r2SCAN run on rutile GeO2 (P42/mnm, #136), diffusion of the Zr_Ge-V_Ge complex, path: the lowest for long-range travel along one line, charge -4 (remark: a rival form or path lies close; not checked against measurements) finished: migration volume (positive if pressure raises the barrier) = 1.1 Å³, rate of change of the diffusion barrier with equibiaxial tensile strain in the (001) plane = 110 meV/%, (∂Em/∂ε)_min over orientations, uniaxial stress along [100], tension positive = -24 meV/%, max. dE_m/dε over orientations (uniaxial stress ∥ [100], tensile ε > 0) = 82 meV/%
PBEsol run on rhombohedral AlLaO3 (R-3c, #167), interstitial Ge (Ge_i) diffusion, path: the lowest for long-range travel, charge 0 (remark: rough, as the host's stress is far from linear; depends on the cell's size; a rival form or path lies close; not checked against measurements) finished: migration volume (positive if pressure raises the barrier) = 13.1 Å³, rate of change of the diffusion barrier with equibiaxial tensile strain in the (001) plane = -291 meV/%, (∂Em/∂ε)_min over orientations, uniaxial stress along [100], tension positive = -163 meV/%, max. dE_m/dε over orientations (uniaxial stress ∥ [100], tensile ε > 0) = 73 meV/%
r2SCAN run on θ-TaN (P-6m2, #187), diffusion of the As_N-V_N complex, path: the lowest for long-range travel within one plane (remark: a rival form or path lies close; a doubtful electronic state; not checked against measurements) finished: migration volume (positive if pressure raises the barrier) = 2.0 Å³, rate of change of the diffusion barrier with equibiaxial tensile strain in the (001) plane = -100 meV/%, (∂Em/∂ε)_min over orientations, uniaxial stress along [100], tension positive = -70 meV/%, max. dE_m/dε over orientations (uniaxial stress ∥ [100], tensile ε > 0) = 34 meV/%
r2SCAN run on zinc-blende GaAs (F-43m, #216), interstitial Mo (Mo_i) diffusion, path: the lowest for long-range travel, charge +2 (remark: a change of spin could lower the barrier; this method missed its lab check) finished: migration volume (positive if pressure raises the barrier) = 15.2 Å³, biaxial strain sensitivity of the activation energy for migration, (001) plane, tension positive, signed minimum over orientations = -89 meV/%, rate of change of the diffusion barrier with equibiaxial tensile strain in the (001) plane, highest value over orientations = -58 meV/%, (∂Em/∂ε)_min over orientations, uniaxial stress along [110], tension positive = -51 meV/%, max. dE_m/dε over orientations (uniaxial stress ∥ [110], tensile ε > 0) = -13 meV/%
HSE06 run on wurtzite BeO (P63mc, #186), interstitial In (In_i) diffusion, path: the lowest for long-range travel, charge +1 (remark: a rival form or path lies close; not checked against measurements) finished: migration volume (positive if pressure raises the barrier) = 4.1 Å³, rate of change of the diffusion barrier with equibiaxial tensile strain in the (001) plane = -2 meV/%, (∂Em/∂ε)_min over orientations, uniaxial stress along [100], tension positive = -15 meV/%, max. dE_m/dε over orientations (uniaxial stress ∥ [100], tensile ε > 0) = 20 meV/%